| Crystal | Symmetry | System | Theory | Remark | Result |
|---|---|---|---|---|---|
| FeSiB | C2/m | - | DFT-r2SCAN | - | plasma frequency anisotropy ωp,mid/ωp,max along the principal axes 0.48; integrated solar absorptance A_sol of an optically flat surface 52 %; daylight transmittance at a film thickness of 10 nm 19 %; plasmonic figure of merit −ε′/ε″ at 633 nm 0.00; reflectivity at 633 nm 50 %; absolute reflectance anisotropy between polarizations at 633 nm 0 points |
| MAB phase Mn2AlB2 | - | - | DFT-r2SCAN | - | plasma frequency anisotropy ωp,mid/ωp,max along the principal axes 0.95; integrated solar absorptance A_sol of an optically flat surface 48 %; daylight transmittance at a film thickness of 10 nm 31 %; plasmonic figure of merit −ε′/ε″ at 532 nm 0.00; reflectivity at 532 nm 43 %; absolute reflectance anisotropy between polarizations at 532 nm 8 points |
| ZrTi2Bi | No. 131 | - | r2SCAN+rVV10 | - | plasma frequency anisotropy ωp,mid/ωp,max along the principal axes 0.61; integrated solar absorptance A_sol of an optically flat surface 44 %; daylight transmittance at a film thickness of 200 nm 0.00 %; plasmonic figure of merit −ε′/ε″ at 555 nm 0.06; reflectivity at 555 nm 52 %; absolute reflectance anisotropy between polarizations at 555 nm 9 points |
| TaGa2 | No. 65 | - | DFT-r2SCAN | - | plasma frequency anisotropy ωp,mid/ωp,max along the principal axes 0.89; integrated solar absorptance A_sol of an optically flat surface 46 %; daylight transmittance at a film thickness of 10 nm 21 %; plasmonic figure of merit −ε′/ε″ at 633 nm 0.00; reflectivity at 633 nm 53 %; absolute reflectance anisotropy between polarizations at 633 nm 3 points |
| Hf4CoN2 | Cmcm | - | DFT-r2SCAN | - | plasma frequency anisotropy ωp,mid/ωp,max along the principal axes 0.75; integrated solar absorptance A_sol of an optically flat surface 49 %; daylight transmittance at a film thickness of 10 nm 30 %; plasmonic figure of merit −ε′/ε″ at 633 nm 0.00; reflectivity at 633 nm 45 %; absolute reflectance anisotropy between polarizations at 633 nm 4 points |
| Mn6Si2B | No. 189 | - | DFT-r2SCAN | - | plasma frequency anisotropy ωp,mid/ωp,max along the principal axes 0.58; integrated solar absorptance A_sol of an optically flat surface 45 %; daylight transmittance at a film thickness of 200 nm 0.00 %; plasmonic figure of merit −ε′/ε″ at 555 nm 0.03; reflectivity at 555 nm 51 %; absolute reflectance anisotropy between polarizations at 555 nm 0 points |
| WFe22B6 | No. 216 | - | DFT-r2SCAN | - | plasma frequency anisotropy ωp,mid/ωp,max along the principal axes 1; integrated solar absorptance A_sol of an optically flat surface 39 %; daylight transmittance at a film thickness of 10 nm 19 %; plasmonic figure of merit −ε′/ε″ at 633 nm 0.12; reflectivity at 633 nm 60 %; absolute reflectance anisotropy between polarizations at 633 nm 0 points |
| TiSe5 | No. 63 | - | DFT-r2SCAN | only rough, in a semimetal | plasma frequency anisotropy ωp,mid/ωp,max along the principal axes 0.65 |
| ZrCoP | No. 62 | - | DFT-r2SCAN | only rough, in a semimetal | plasma frequency anisotropy ωp,mid/ωp,max along the principal axes 0.90 |
| Rh2Sn | No. 62 | - | DFT-r2SCAN | - | plasma frequency anisotropy ωp,mid/ωp,max along the principal axes 0.79; integrated solar absorptance A_sol of an optically flat surface 39 %; plasmonic figure of merit −ε′/ε″ at 1550 nm 0.00; reflectivity at 1550 nm 65 %; absolute reflectance anisotropy between polarizations at 1550 nm 13 points |
| HfMnGe | No. 62 | - | DFT-r2SCAN | only rough, in a semimetal | plasma frequency anisotropy ωp,mid/ωp,max along the principal axes 0.89 |
| Fe7Ni2 | P-3m1 | - | DFT-r2SCAN | - | plasma frequency anisotropy ωp,mid/ωp,max along the principal axes 0.96; integrated solar absorptance A_sol of an optically flat surface 34 %; daylight transmittance at a film thickness of 10 nm 24 %; plasmonic figure of merit −ε′/ε″ at 633 nm 0.40; reflectivity at 633 nm 62 %; absolute reflectance anisotropy between polarizations at 633 nm 2 points |
| Pa2Co6B | Fm-3m | - | DFT-r2SCAN | - | plasma frequency anisotropy ωp,mid/ωp,max along the principal axes 1; integrated solar absorptance A_sol of an optically flat surface 46 %; daylight transmittance at a film thickness of 200 nm 0.00 %; plasmonic figure of merit −ε′/ε″ at 555 nm 0.00; reflectivity at 555 nm 52 %; absolute reflectance anisotropy between polarizations at 555 nm 0 points |
| ordered Zr0.5Ti0.5Te2 | No. 10 | - | r2SCAN+rVV10 | - | plasma frequency anisotropy ωp,mid/ωp,max along the principal axes 0.96; integrated solar absorptance A_sol of an optically flat surface 57 %; daylight transmittance at a film thickness of 10 nm 51 %; plasmonic figure of merit −ε′/ε″ at 633 nm 0.00; reflectivity at 633 nm 38 %; absolute reflectance anisotropy between polarizations at 633 nm 13 points |
| TbZnSn2 | P4/nmm | - | DFT-r2SCAN | - | plasma frequency anisotropy ωp,mid/ωp,max along the principal axes 1; integrated solar absorptance A_sol of an optically flat surface 39 %; daylight transmittance at a film thickness of 200 nm 0.00 %; plasmonic figure of merit −ε′/ε″ at 555 nm 0.00; reflectivity at 555 nm 55 %; absolute reflectance anisotropy between polarizations at 555 nm 5 points |
| NbW4 | No. 166 | - | DFT-r2SCAN | - | plasma frequency anisotropy ωp,mid/ωp,max along the principal axes 0.99; integrated solar absorptance A_sol of an optically flat surface 37 %; daylight transmittance at a film thickness of 10 nm 19 %; plasmonic figure of merit −ε′/ε″ at 350 nm 0.00; reflectivity at 350 nm 50 %; absolute reflectance anisotropy between polarizations at 350 nm 0 points |
| ZrNb3C4 | No. 166 | - | DFT-r2SCAN | - | plasma frequency anisotropy ωp,mid/ωp,max along the principal axes 1; integrated solar absorptance A_sol of an optically flat surface 43 %; daylight transmittance at a film thickness of 200 nm 0.00 %; plasmonic figure of merit −ε′/ε″ at 555 nm 0.00; reflectivity at 555 nm 34 %; absolute reflectance anisotropy between polarizations at 555 nm 5 points |
| Hf2Se | No. 194 | - | DFT-r2SCAN | - | plasma frequency anisotropy ωp,mid/ωp,max along the principal axes 1; integrated solar absorptance A_sol of an optically flat surface 55 %; daylight transmittance at a film thickness of 200 nm 0.00 %; plasmonic figure of merit −ε′/ε″ at 555 nm 0.00; reflectivity at 555 nm 46 %; absolute reflectance anisotropy between polarizations at 555 nm 6 points |
| PrPtSb | P63mc | - | DFT-r2SCAN | - | plasma frequency anisotropy ωp,mid/ωp,max along the principal axes 1; integrated solar absorptance A_sol of an optically flat surface 51 %; daylight transmittance at a film thickness of 200 nm 0.00 %; plasmonic figure of merit −ε′/ε″ at 555 nm 0.00; reflectivity at 555 nm 48 %; absolute reflectance anisotropy between polarizations at 555 nm 7 points |
| ordered CaMg0.5Zn0.5 | No. 63 | - | DFT-r2SCAN | - | plasma frequency anisotropy ωp,mid/ωp,max along the principal axes 0.88; integrated solar absorptance A_sol of an optically flat surface 25 %; daylight transmittance at a film thickness of 200 nm 0.00 %; plasmonic figure of merit −ε′/ε″ at 555 nm 1.21; reflectivity at 555 nm 69 %; absolute reflectance anisotropy between polarizations at 555 nm 19 points |
| ordered Hg0.75Cd0.25Te | No. 215 | - | r2SCAN+rVV10 | only rough, in a semimetal | plasma frequency anisotropy ωp,mid/ωp,max along the principal axes 1 |
| Ni5B3 | No. 140 | - | DFT-r2SCAN | - | plasma frequency anisotropy ωp,mid/ωp,max along the principal axes 1; integrated solar absorptance A_sol of an optically flat surface 36 %; daylight transmittance at a film thickness of 10 nm 28 %; plasmonic figure of merit −ε′/ε″ at 350 nm 0.00; reflectivity at 350 nm 35 %; absolute reflectance anisotropy between polarizations at 350 nm 1 points |
| NiInSb | No. 216 | - | r2SCAN+rVV10 | - | plasma frequency anisotropy ωp,mid/ωp,max along the principal axes 1; integrated solar absorptance A_sol of an optically flat surface 43 %; daylight transmittance at a film thickness of 10 nm 14 %; plasmonic figure of merit −ε′/ε″ at 633 nm 0.00; reflectivity at 633 nm 61 %; absolute reflectance anisotropy between polarizations at 633 nm 0 points |
| L10 MnGa | - | - | DFT-r2SCAN | - | plasma frequency anisotropy ωp,mid/ωp,max along the principal axes 0.70; integrated solar absorptance A_sol of an optically flat surface 45 %; daylight transmittance at a film thickness of 10 nm 27 %; plasmonic figure of merit −ε′/ε″ at 300 nm 0.43; reflectivity at 300 nm 59 %; absolute reflectance anisotropy between polarizations at 300 nm 6 points |
| MgTiIn2 | P4/mmm | - | r2SCAN+rVV10 | - | plasma frequency anisotropy ωp,mid/ωp,max along the principal axes 0.62; integrated solar absorptance A_sol of an optically flat surface 45 %; daylight transmittance at a film thickness of 10 nm 18 %; plasmonic figure of merit −ε′/ε″ at 633 nm 0.00; reflectivity at 633 nm 51 %; absolute reflectance anisotropy between polarizations at 633 nm 8 points |
| Cu2TiTe3 | No. 12 | wavelength: 850, thickness: 10 | r2SCAN+rVV10 | only rough, in a semimetal | plasma frequency anisotropy ωp,mid/ωp,max along the principal axes 0.40 |
| DyTl7 | No. 225 | - | DFT-r2SCAN | - | plasma frequency anisotropy ωp,mid/ωp,max along the principal axes 1; integrated solar absorptance A_sol of an optically flat surface 20 %; daylight transmittance at a film thickness of 10 nm 23 %; plasmonic figure of merit −ε′/ε″ at 532 nm 1.14; reflectivity at 532 nm 74 %; absolute reflectance anisotropy between polarizations at 532 nm 0 points |
| V3Te4 | No. 12 | - | r2SCAN+rVV10 | only rough, in a semimetal | plasma frequency anisotropy ωp,mid/ωp,max along the principal axes 0.90 |
| CsRb2Au7 | No. 38 | - | DFT-r2SCAN | - | plasma frequency anisotropy ωp,mid/ωp,max along the principal axes 0.60; integrated solar absorptance A_sol of an optically flat surface 57 %; daylight transmittance at a film thickness of 10 nm 43 %; plasmonic figure of merit −ε′/ε″ at 633 nm 0.00; reflectivity at 633 nm 32 %; absolute reflectance anisotropy between polarizations at 633 nm 25 points |
| Pt2GaSb | No. 31 | - | r2SCAN+rVV10 | - | plasma frequency anisotropy ωp,mid/ωp,max along the principal axes 0.95; integrated solar absorptance A_sol of an optically flat surface 43 %; daylight transmittance at a film thickness of 10 nm 19 %; plasmonic figure of merit −ε′/ε″ at 633 nm 0.00; reflectivity at 633 nm 54 %; absolute reflectance anisotropy between polarizations at 633 nm 9 points |
| Cu2MnTe3 | P21/m | - | DFT-r2SCAN | - | plasma frequency anisotropy ωp,mid/ωp,max along the principal axes 0.57; integrated solar absorptance A_sol of an optically flat surface 60 %; daylight transmittance at a film thickness of 10 nm 53 %; plasmonic figure of merit −ε′/ε″ at 633 nm 0.00; reflectivity at 633 nm 29 %; absolute reflectance anisotropy between polarizations at 633 nm 12 points |
| CsCl-type InTe | - | - | r2SCAN+rVV10 | - | plasma frequency anisotropy ωp,mid/ωp,max along the principal axes 1; integrated solar absorptance A_sol of an optically flat surface 42 %; daylight transmittance at a film thickness of 200 nm 0.00 %; plasmonic figure of merit −ε′/ε″ at 555 nm 0.00; reflectivity at 555 nm 28 %; absolute reflectance anisotropy between polarizations at 555 nm 0 points |